SnZrSe₄ (I4̄), +3% equibiaxial strain in (001)
functional: DFT (PBE)
mean electron mass: 0.69 m_e

TiGeSi2O8 (P3m1), at 10 GPa
functional: DFT-LDA
mean electron mass: 4.23 m_e

YInGa₂O₆ (R3)
functional: DFT (PBE)
mean electron mass: 0.27 m_e

Mo₄Se₇Te (Cm), uniaxial strain ε = +1% along [001]
functional: rev-vdW-DF2
remark: doubtful
mean electron mass: 0.58 m_e